| Formula | System | Theory | Remark | Isotropic ¹⁷⁷Hf hyperfine coupling a [MHz] | Axial ¹⁷⁷Hf hyperfine coupling b (A∥ = a + 2b) [MHz] |
|---|---|---|---|---|---|
| monoclinic hafnium oxide | (O_i + Ti_Hf) complex, charge +1, spin 1/2, about C1 symmetry, nucleus: Hf with 8 O at 2.04 to 2.75 Å, 2.75 Å from the atom with the most spin | PBEsol on HSE06 geometries | the isotropic part lacks core polarization | 5.24 | 2.16 |